First-principles data

Cd6STe5 (P3m1), As substituting for Te (site 1 of 5), 1 in 15 by DFT (PBEsol) (remark: doubtful) -> net magnetic moment of the simulation cell (spin only) 0.345 μ_B, largest local spin magnetic moment μ_spin 0.053 μ_B
barium oxide (BaO) (P4_2/mnm, #136), Y-on-Ba substitution, 1 of 16 replaced by HSE06 hybrid DFT (remark: doubtful: it includes the strain energy of another functional's geometry) -> substitutional energy -1.6 eV
Cu2ZrS3 (C2/m) by SevenNet-l3i5 (machine-learned potential) -> atomic volume 19 A^3/atom
Ti3In (Pm-3n, #223), Cd-on-In substitution, 1 of 8 replaced by r2SCAN+SOC -> DOS near E_F (about ±0.4 eV) 1.296 states/eV per atom
Sr2Pb4Te3Se3 (C2/m, #12) by MACE-MPA-0 (machine-learned potential) -> E_form -0.9 eV atom⁻¹
selenium (Se) (P2_12_12_1, #19), neutral single vacancy (site 1 of 4), 32-atom cell, chemical potentials of the pure elements by r2SCAN-L (remark: doubtful: it includes the strain energy of another functional's geometry) -> formation energy E_f 0.1 eV
(10-10) TaReSi surface (P-62m, #189), 17.8 Å thin film by MS1 -> electron work function 4.5 eV
RbMg4Sb3 (R-3m, #166), In-on-Mg substitution (4-fold site), 1 of 16 replaced by MS0 -> substitutional energy 1.0 eV